Computed values

Ge7Si3 in R3m, +2.4% biaxial strain in the (11-20) plane, other dimensions held; HSEsol; computed minimum direct band gap 1.023 eV; ΔE vs. the undeformed cell 15.74 meV/atom; average in-plane stress (tensile positive) 4.634 GPa
Tl2MgSiS4 in I-42m; PET-OMAD-S (machine-learned potential); B_0 34 GPa
BeZnO2 in I-42d, +1.5% biaxial strain in the (100) plane; r2SCAN; unit-cell parameter c 8.051 Å; mass density 4.834 g/cm³; average nearest-neighbor distance 1.746 Å; smallest first-neighbour distance of beryllium 1.666 Å; maximum distance from Be to its first-shell neighbors 1.675 Å; strain perpendicular to the (100) plane -1.602 %
monoclinic RhPtCu2Te8 in C2/m, no. 12; LDA; N(E) within ~0.4 eV of E_F 0.432 states/eV per atom